r2SCAN+rVV10 gives NaAcI4 in C2/m, no. 12 a CB effective mass m_n* within the layers of 0.72 m_0, an electron density-of-states effective mass of 2.1 m_0, a conduction band effective density of states N_c at room temperature of 7.5e+19 cm⁻³, an energy separation to the next conduction band of 1.37 eV, an effective hole mass of 1.5 m_0 and an in-plane hole mass of 3.4 m_0. r2SCAN+rVV10 gives Re2O7 in P212121, no. 19 a CB effective mass m_n* within the layers of 4.1 m_0, an electron density-of-states effective mass of 9.8 m_0, a conduction band effective density of states N_c at room temperature of 7.6e+20 cm⁻³, an energy separation to the next conduction band of 0.00 eV, an effective hole mass of 9.0 m_0 and an in-plane hole mass of 7.0 m_0.